In2SnSiO6 in P31m
functional: HLE16
relative permittivity εr (electronic contribution, averaged over directions): 3.401
threshold energy for strong absorption (10 per micrometer): 3.681 eV
reflectance at 589 nm: 10.34 %
real part of the complex refractive index at 589 nm: 1.948
extinction coefficient at 589 nm: 0.000
real part of the complex refractive index at 193 nm: 1.782

Cr3Si-type Nb3Si, Ni_Nb, 1 of 24 replaced
functional: r²SCAN
a-axis lattice constant: 5.076 Å
mean dopant–neighbour distance over the 14 closest atoms: 2.946 Å
volume change per atom: -1.268 %

(010) Ga2Al2AsSb3 surface in Cm, 8.5 Å thick film
functional: PET-MAD-S 1.6 (machine-learned potential)
surface energy γ: 0.63 J/m^2

ScTiP in P4/nmm, Ti_P[0], 48-atom supercell
functional: r²SCAN
density of states within about 0.4 eV of the Fermi energy: 0.801 states/eV per atom

(100) strontium titanium trioxide surface in P2_1/m, 10.8 Å thick film
functional: GGA-PBEsol
calculated electronic band gap: 3.31 eV
measured: bulk SrTiO3 (perovskite): band gap = 3.2 eV (approximate value)

(010) MgY2Te4 surface in C2/m, 6.4 Å thick film
functional: PET-OMat-S (machine-learned potential)
surface energy γ: 0.47 J/m^2

CaPt2B2C in I4/mmm, V_C[0], 30-atom supercell
functional: HSE
density of states within about 0.4 eV of the Fermi energy: 0.147 states/eV per atom

Ti5NbIr6 in Immm, (010) surface, 10.5 Å film
functional: LDA
remark: doubtful: it includes the strain energy of another functional's geometry
surface energy γ: 3.62 J/m^2

Cu4In3AlSe8 in P1, Hg_In (site 1 of 3), 1 of 6 replaced
functional: HSE
energy of substitution: 1.70 eV

Ag2ZnSiS2Se2 in P1
functional: GGA-PBEsol
atomic volume: 21.7 Å³/atom

Ti6ZnGa in Pm-3, Al substituting for Ga, 1 in 4
functional: r²SCAN
density of states within about 0.4 eV of the Fermi energy: 1.089 states/eV per atom

Ba2LaRuO6 in P-1, Br_O (site 3 of 3), 1 of 18 replaced
functional: EV93
remark: not the ground state
M_tot per cell: 7.992 Bohr magnetons
largest local spin magnetic moment μ_spin: 1.961 Bohr magnetons

CrP4, (001) film, about 11 Å thick
functional: GGA-PBEsol
net magnetic moment μ: 0.11 Bohr magnetons per atom

Li2OsCl6 in R-3, Al_Os, 1 of 4 replaced
functional: PET-OMat-S (machine-learned potential)
remark: doubtful: it includes the strain energy of another functional's geometry
energy of substitution: -4.51 eV

ZrSnSe4 in Pmn2_1
functional: r²SCAN+D3(BJ)
ΔEf: -0.95 eV atom⁻¹

CoPtSe4 in P1
functional: rVV10
density of states within about 0.4 eV of the Fermi energy: 0.509 states/eV per atom

yttrium selenide fluoride in P4/nmm
functional: HSEsol
conduction-band effective mass: 0.37 m_e

Sc4PdNi2Zn in R-3m
functional: vdW-DF2
remark: doubtful: it includes the strain energy of another functional's geometry
ΔEf: -0.58 eV atom⁻¹

HCuOF in P21/c, Zn substituting for Cu, 1 in 8
functional: r²SCAN+D4
calculated energy gap between occupied and unoccupied states: 1.422 eV

MoVS2Se2 in Pm, S_Mo[0] (next to 4 S and 2 Se), relative to the pure elements, supercell of 24 atoms
functional: TM
remark: doubtful: it includes the strain energy of another functional's geometry
energy of formation: 5.43 eV

Co6Ni3Cu in Amm2, (010) surface, 12.3 Å film
functional: HSEsol
remark: doubtful: the run may have ended in a false, metastable or unconverged electronic or spin state
vacuum work function: 4.29 eV

Cd3Zn3SeTe5 in P1, In_Cd (site 2 of 3), 1 of 6 replaced
functional: r²SCAN+D3(BJ)-ATM+SOC
remark: doubtful: it includes the strain energy of another functional's geometry
energy of substitution: 0.99 eV

(010) TlCdBr3 surface in Pnma, 6.1 Å thick film
functional: HSE
ionization energy: 7.36 eV

Mg5Rh6Cu in Immm
functional: GGA-PBEsol
lowest optical phonon frequency at Γ (imaginary shown as negative): 60.04 cm-1